We ran r²SCAN+rVV10 on the reaction O-H* + Ta(OEt)5 → O-Ta(OEt)4* + EtOH (first ligand exchange) on (101) face of α-cristobalite (SiO2) bearing 4.9 single silanols (≡Si–OH) per square nanometre (1.63 nm² supercell) (remark: so low a frequency is only rough) and found that its saddle-point imaginary-mode frequency (lower bound) is 123 cm^-1.
We ran r²SCAN+rVV10 on the etch step (*Si)Si(OH)3 + HF(g) → *SiH + SiF(OH)3(g) (HF breaking the last Si-Si back bond; once the site has reacted with 2 H2O) on (110) surface of silicon with every outermost atom terminated by a single hydrogen atom (1.25 nm² surface cell) (remark: so low a frequency is only rough) and found that its lower-bound value of the transition structure's imaginary frequency is 129 cm^-1.